Ti(N(CH3)2)2Cl2 adsorbed on Al-terminated γ-TiAl(110) by r2SCAN+rVV10//rev-vdW-DF2 (remark: the same calculation in rev-vdW-DF2 missed its lab check on binding energies; the slab's lower magnetic state isn't used) -> harmonic free energy of adsorption at 10 Pa (200 °C) -0.72 eV, harmonic free energy of adsorption at 10 Pa (300 °C) -0.36 eV, harmonic free energy of adsorption at 10 Pa (400 °C) -0.01 eV
Al(CH$_{3}$)Br$_{2}$ adsorbed on the Al/Sc-terminated Al$_{3}$Sc(111) surface by RPBE//rev-vdW-DF2 (remark: the same calculation in rev-vdW-DF2 missed its lab check on binding energies; some starts fell apart, so it may be short-lived) -> harmonic free energy of adsorption at 10 Pa (200 °C) 0.37 eV, harmonic free energy of adsorption at 10 Pa (300 °C) 0.62 eV, harmonic free energy of adsorption at 10 Pa (400 °C) 0.88 eV
CH$_{2}$CHCHCH$_{2}$_ads on ruthenium (0001) by optB88-vdW//rev-vdW-DF2 (remark: the same calculation in rev-vdW-DF2 missed its lab check on binding energies) -> harmonic free energy of adsorption at 10 Pa (200 °C) -0.96 eV, harmonic free energy of adsorption at 10 Pa (300 °C) -0.68 eV, harmonic free energy of adsorption at 10 Pa (400 °C) -0.40 eV
Si-terminated IrSi(011) with adsorbed cyclo[CH$_{2}$CH$_{2}$CH$_{2}$CHCH] (axes b < a < c) by rev-vdW-DF2 (remark: this method missed its lab check on binding energies) -> harmonic free energy of adsorption at 10 Pa (200 °C) 0.17 eV, harmonic free energy of adsorption at 10 Pa (300 °C) 0.46 eV, harmonic free energy of adsorption at 10 Pa (400 °C) 0.74 eV
F* on Cu(111) by RPBE//rev-vdW-DF2 (remark: the same calculation in rev-vdW-DF2 missed its lab check on binding energies) -> harmonic free energy of adsorption at 10 Pa (200 °C) -2.50 eV, harmonic free energy of adsorption at 10 Pa (300 °C) -2.30 eV, harmonic free energy of adsorption at 10 Pa (400 °C) -2.09 eV
adsorbed I atom on Ti$_{5}$Si$_{3}$(0001) with mixed Si–Ti termination by RPBE//rev-vdW-DF2 (remark: the same calculation in rev-vdW-DF2 missed its lab check on binding energies; its magnetic state may differ from rev-vdW-DF2's; the program warned about an electronic state) -> harmonic free energy of adsorption at 10 Pa (200 °C) -2.39 eV, harmonic free energy of adsorption at 10 Pa (300 °C) -2.18 eV, harmonic free energy of adsorption at 10 Pa (400 °C) -1.97 eV
CH$_{3}$N(CH$_{3}$)CH$_{2}$CH$_{2}$NCH$_{2}$ adsorbed on the Si-terminated CoSi$_{2}$(111) surface by rev-vdW-DF2 (remark: this method missed its lab check on binding energies) -> harmonic free energy of adsorption at 10 Pa (200 °C) -0.38 eV, harmonic free energy of adsorption at 10 Pa (300 °C) -0.05 eV, harmonic free energy of adsorption at 10 Pa (400 °C) 0.28 eV
SiH$_{2}$I$_{2}$ on the Ru/Si-terminated CsCl-type RuSi(110) surface by RPBE//rev-vdW-DF2 (remark: the same calculation in rev-vdW-DF2 missed its lab check on binding energies) -> harmonic free energy of adsorption at 10 Pa (200 °C) 0.48 eV, harmonic free energy of adsorption at 10 Pa (300 °C) 0.75 eV, harmonic free energy of adsorption at 10 Pa (400 °C) 1.01 eV
BHF$_{2}$_ads on tungsten (110) by r2SCAN+rVV10//rev-vdW-DF2 (remark: the same calculation in rev-vdW-DF2 missed its lab check on binding energies) -> harmonic free energy of adsorption at 10 Pa (200 °C) -0.33 eV, harmonic free energy of adsorption at 10 Pa (300 °C) -0.08 eV, harmonic free energy of adsorption at 10 Pa (400 °C) 0.18 eV
CH3CH2C(O)CHCHCCH adsorbed on Mo(110) by r2SCAN+rVV10//rev-vdW-DF2 (remark: the same calculation in rev-vdW-DF2 missed its lab check on binding energies) -> harmonic free energy of adsorption at 10 Pa (200 °C) -5.20 eV, harmonic free energy of adsorption at 10 Pa (300 °C) -4.85 eV, harmonic free energy of adsorption at 10 Pa (400 °C) -4.51 eV
H2O adsorbed on Si-terminated C54-TiSi2(111) by r2SCAN+rVV10//rev-vdW-DF2 (remark: the same calculation in rev-vdW-DF2 missed its lab check on binding energies) -> harmonic free energy of adsorption at 10 Pa (200 °C) 0.67 eV, harmonic free energy of adsorption at 10 Pa (300 °C) 0.88 eV, harmonic free energy of adsorption at 10 Pa (400 °C) 1.09 eV
CH3F adsorbed on Co(0001) by optB88-vdW//rev-vdW-DF2 (remark: the same calculation in rev-vdW-DF2 missed its lab check on binding energies) -> harmonic free energy of adsorption at 10 Pa (200 °C) 0.72 eV, harmonic free energy of adsorption at 10 Pa (300 °C) 0.91 eV, harmonic free energy of adsorption at 10 Pa (400 °C) 1.10 eV
CH$_{3}$NCH$_{2}$ on MnP-type RhSi(011), Si-terminated, in the b < a < c axis setting by RPBE//rev-vdW-DF2 (remark: the same calculation in rev-vdW-DF2 missed its lab check on binding energies) -> harmonic free energy of adsorption at 10 Pa (200 °C) 0.52 eV, harmonic free energy of adsorption at 10 Pa (300 °C) 0.77 eV, harmonic free energy of adsorption at 10 Pa (400 °C) 1.01 eV
atomic Br adsorbate on the TaSi$_{2}$(10$\bar{1}$2) surface with Si termination by r2SCAN+rVV10//rev-vdW-DF2 (remark: the same calculation in rev-vdW-DF2 missed its lab check on binding energies) -> harmonic free energy of adsorption at 10 Pa (200 °C) -2.28 eV, harmonic free energy of adsorption at 10 Pa (300 °C) -2.07 eV, harmonic free energy of adsorption at 10 Pa (400 °C) -1.86 eV
PtF$_{3}$/PtSi(011), Si-terminated, axes b < a < c by optB88-vdW//rev-vdW-DF2 (remark: the same calculation in rev-vdW-DF2 missed its lab check on binding energies; some starts fell apart, so it may be short-lived) -> harmonic free energy of adsorption at 10 Pa (200 °C) -3.92 eV, harmonic free energy of adsorption at 10 Pa (300 °C) -3.64 eV, harmonic free energy of adsorption at 10 Pa (400 °C) -3.37 eV
PH$_{3}$ adsorbed on the Ni/Si-terminated NiSi(111) surface by rev-vdW-DF2 (remark: this method missed its lab check on binding energies) -> harmonic free energy of adsorption at 10 Pa (200 °C) 0.37 eV, harmonic free energy of adsorption at 10 Pa (300 °C) 0.60 eV, harmonic free energy of adsorption at 10 Pa (400 °C) 0.83 eV